DFT-PBEsol gives Ba2Ga4Te3Se5 (Pm) (remark: doubtful) a mean electronic dielectric constant ε_∞ of 7.340 and a n_∞ (orientational average) of 2.709.
mTASK predicts that ZrMo2S8 (C2/m) has a density of states N(E) averaged over approximately E_F ± 0.4 eV of 0.097 states/eV per atom.
DFT (r2SCAN) predicts that ZrNi2In (P63/mmc) has a computed bandgap of 0.0 eV.
DD-r²SCANH gives ScGaAl2N4 (P-42m) (-3% uniaxial strain along [001]) a computed bandgap of 4.8 eV.
GW (G₀W₀@PBEsol) gives Au4H4Se3S (Cm) a computed bandgap of 2.3 eV.
DFT-PBEsol gives CsInW2O8 (P-3m1) a computed bandgap of 4.7 eV.
DFT-PBEsol gives AuInTe4 (C2/m) (ε_biax = +1.5% in the (001) plane) (remark: without LO-TO splitting) an ω_max(Γ) of 157 cm^-1.
DFT-PBEsol gives B3PAsSb (Imm2) a hole effective mass (harmonic mean over directions) of 0.239 m0, a Hill shear modulus of 116.0 GPa, a VRH-averaged elastic modulus E of 270.5 GPa, a Voigt-Reuss-Hill Poisson ratio ν_VRH of 0.166 and a theoretical Vickers hardness (H_v, empirical model) of 17.52 GPa.
PBEsol+SOC predicts that D022 tantalum trialuminide has a density of states N(E) averaged over approximately E_F ± 0.2 eV of 0.165 states/eV per atom and a mean carrier speed at the Fermi energy of 3.144 10⁵ m/s.
AM05 predicts that CaGa2Si2 (P-3m1) has a density of states N(E) averaged over approximately E_F ± 0.2 eV of 0.206 states/eV per atom.
PET-OMAD-S (machine-learned potential) gives Pb2Ge7Si (Imm2) a θ_D from elastic constants of 233.2 K.
DFT (r2SCAN) predicts that Rb2CP2 (C2/m) has an enthalpy of formation of -0.3 eV per atom.
DFT (r2SCAN) gives Sc2MoZn (P4/mmm) a volumetric mass density of 5.654 g cm⁻³, a mean distance to the closest neighbouring atom of 2.863 Å, a cell parameter a of 3.338 Å, a lattice constant c of 6.621 Å and an average Mo-site bond length (12 nearest neighbors) of 3.003 Å.
DFT-PBEsol predicts that Zr2NiSi (P2_1/m) has a density of states N(E) averaged over approximately E_F ± 0.2 eV of 0.982 states/eV per atom, a Hill shear modulus of 61.89 GPa, a VRH-averaged elastic modulus E of 162.9 GPa, a Voigt-Reuss-Hill Poisson ratio ν_VRH of 0.316, a polycrystalline P-wave velocity of 5.919 km/s and an aggregate shear-wave velocity V_S of 3.071 km/s.
DFT (LDA) gives HfW (P21/m) a density of states N(E) averaged over approximately E_F ± 0.2 eV of 0.957 states/eV per atom and a mean carrier speed at the Fermi energy of 3.920 10⁵ m/s.
hybrid DFT (HSE06) predicts that SrNiF6 (R-3m) (at a pressure of 16 GPa) (remark: without LO-TO splitting) has an ω_max(Γ) of 714 cm^-1.
DFT (LDA) gives Cu3Au-type VIr3 an enthalpy of formation of -0.5 eV per atom.
DFT-PBEsol gives ZrPd2Ga (P6_3/mmc) (remark: without LO-TO splitting) an ω_max(Γ) of 220 cm^-1.
HSE12s+SOC gives RhCu5 (R32) a density of states N(E) averaged over approximately E_F ± 0.2 eV of 0.286 states/eV per atom.
PET-MAD-S 1.6 (machine-learned potential) predicts that ZrTa3Ge2 (I4mm) (remark: without LO-TO splitting) has an ω_max(Γ) of 265 cm^-1.
DFT (r2SCAN) predicts that Li3PTeSe3 (Cm) (-0.75% biaxial strain in the (100) plane) (remark: without LO-TO splitting) has an ω_max(Γ) of 429 cm^-1.
DFT (r2SCAN) predicts that RbK2OCl (P4/mbm) has a conduction-band effective mass of 0.42 m0.
DFT-PBEsol predicts that WCu2Ag (P4/mmm) has a frequency of the lowest Γ-point optical mode (negative values denote imaginary frequencies) of 87.86 cm^-1, a phonon-induced electrical resistivity parallel to the basal plane at room temperature of 8.910 micro-ohm cm, a phonon-limited electrical resistivity ρ_c at room temperature of 19.37 micro-ohm cm, a λ of 0.319 and an average distance an electron travels between collisions at room temperature of 10.23 nm.
hybrid DFT (HSE06) gives MgYNi2Bi2 (P-3m1) a C33 of 111.5 GPa, a C44 of 30.03 GPa, a Voigt-Reuss-Hill Poisson ratio ν_VRH of 0.338, a polycrystalline P-wave velocity of 3.732 km/s, an aggregate shear-wave velocity V_S of 1.847 km/s and a θ_D from elastic constants of 227.4 K.